Simulation summary

HfWO$_{4}$ (P$\bar{1}$)
functional: LDA
D(E) averaged from about 0.4 eV below to about 0.4 eV above E$_{F}$: 0.465 states/eV per atom